Computed values

- antifluorite dirubidium selenide: r2SCAN+rVV10 density 3.27 g/cm³, signed distance to the hull of all other phases (positive above) -161 meV/atom, cohesive energy per atom 2.72 eV atom⁻¹ [measured: density = 3.22 g/cm³, cohesive energy = 2.78 eV per atom (heats of formation)]
- Ba2Eu2Sb2O (I4/mmm, #139): r2SCAN+U, with Eu²⁺ and U = 5 eV lowest empty 4f level in r2SCAN+U 9.2 eV, top of the occupied 4f states (r2SCAN+U) -1.0 eV
- Ba2ScAlTe5 (Cmc21, #36): HSE06 under pressure (with r2SCAN+rVV10's cells and pressures) volume deformation potential aV of the smallest direct HSE06 gap 2.99 eV
- Mn2VO4 (I41/amd): r2SCAN+U density 4.72 g/cm³
- Li2Be3GeN4 (R3m, #160): r2SCAN meta-GGA mean atomic volume 8.9 Å³ per atom
- KMn2SbTe (I4mm, #107): r2SCAN meta-GGA mean atomic volume 29.4 Å³ per atom
- CuAl2AsSe2 (I-4m2): r2SCAN meta-GGA density 4.40 g/cm³, signed distance to the hull of all other phases (positive above) 13 meV/atom, cohesive energy per atom 3.87 eV atom⁻¹
- ZnVF4 (I41md, #109), start: r²SCAN: DFT (r2SCAN) r2SCAN mean-field band gap underlying one-shot GW 0.90 eV
- LaMn2Al2B (P4/mmm, #123): DFT (PBE) net magnetization 0.00 μB/atom
- Bi2AlS2Cl5 (P-1): r2SCAN+D4 net magnetization 0.00 μB/atom
- K2ZnO2 (Ibam): DFT (PBE) mean atomic volume 17.5 Å³ per atom
- Cs2PbZnF6 (Fm-3m, #225): an optimally tuned hybrid (PBE-based, with a spin-orbit correction) calculated smallest vertical gap minus fundamental gap at the optimally tuned hybrid level 0.59 eV
- BaEr2CoO5 (Immm, #71): DFT (PBE) (remark: 4f moments left out) largest atomic magnetic moment 1.92 Bohr magnetons, magnetisation μ0M 0.00 T, magnitude of the spin polarization at the Fermi level 0.0 %, energy advantage of parallel spin alignment over the best alternative arrangement -7 meV per magnetic atom
- Sr9Ca4 (I4/m, #87), NM calculation: DFT (PBE) density 2.42 g/cm³, cohesive energy per atom 1.68 eV atom⁻¹, DOS(EF) 1.36 per eV per atom
- KCrO2F3 (Pmm2, #25): r2SCAN+rVV10 density 2.75 g/cm³, signed distance to the hull of all other phases (positive above) 207 meV/atom, cohesive energy per atom 4.12 eV atom⁻¹
- TaWB8 (R3m, #160): r2SCAN meta-GGA density 9.10 g/cm³, cohesive energy per atom 6.75 eV atom⁻¹, DOS(EF) 0.13 per eV per atom
- CeBC3 (Cmmm, #65): DFT (PBE) density 5.88 g/cm³, signed distance to the hull of all other phases (positive above) 164 meV/atom, cohesive energy per atom 6.96 eV atom⁻¹, DOS(EF) 0.83 per eV per atom
- B2 TiRu (Pm-3m): r2SCAN meta-GGA density 8.53 g/cm³, signed distance to the hull of all other phases (positive above) -284 meV/atom, DOS(EF) 0.23 per eV per atom
- Li3Sc2Nb2C3 (P-3m1): r2SCAN meta-GGA modulus of elasticity in shear 31.3 GPa, E-modulus 78.6 GPa
- Mn2Co2Ge (R-3m, #166): r2SCAN meta-GGA enthalpy of formation -0.16 eV atom⁻¹
- LBO (LiB3O5) (Pna21, #33): r2SCAN meta-GGA mean atomic volume 7.4 Å³ per atom
- LaWN3 (C2/m): r2SCAN meta-GGA mean atomic volume 19.5 Å³ per atom
- CdFeF5 (C2/c): r2SCAN+U density 4.41 g/cm³, signed distance to the hull of all other phases (positive above) 33 meV/atom
- CaBi2Te4 (R-3m, #166): rev-vdW-DF2 mean atomic volume 34.4 Å³ per atom
- Sr2LaMn2O7 (I4mm, #107): r2SCAN meta-GGA calculated Eg 0.00 eV
- titanium nitride bromide (TiNBr) (Pca21, #29), gap: HSE06, wavelength: 589, thickness: 500: an independent-particle absorption spectrum (r2SCAN+rVV10, shifted to HSE06's gap) calculated absorption onset relative to the band gap 0.24 eV, difference in optical absorption threshold between polarizations 0.25 eV, linear absorption coefficient at a wavelength of 589 nm 0.00 per μm, photovoltaic efficiency limit for an absorber thickness of 500 nm 4.2 %, refractive index at a wavelength of 589 nm 2.37, birefringence (λ = 589 nm) 0.172
- MgHf2TaN5 (Cm, #8): r2SCAN+rVV10 net magnetization 0.00 μB/atom
- CsLa2I5 (P4/mbm, #127): HSE06+D3 calculated smallest direct gap 0.85 eV, density 5.55 g/cm³, signed distance to the hull of all other phases (positive above) 59 meV/atom
- VWO5 (P4/n, #85): r2SCAN+U largest atomic magnetic moment 0.68 Bohr magnetons, magnetisation μ0M 0.00 T, energy advantage of parallel spin alignment over the best alternative arrangement -9 meV per magnetic atom
- LaHTe (P-6m2): the RPA on formation and cohesion (on PBE's orbitals) formation energy from exact exchange plus RPA correlation (EXX+RPA) -1.40 eV atom⁻¹
- Li3CuNbO5 (P-1, #2): r2SCAN meta-GGA (remark: the magnetic order is undecided) largest atomic magnetic moment 0.65 Bohr magnetons, magnetisation μ0M 0.00 T, energy advantage of parallel spin alignment over the best alternative arrangement 0.0 meV per magnetic atom
- EuNi2Ge2 (I4/mmm, #139): r2SCAN meta-GGA mean atomic volume 16.9 Å³ per atom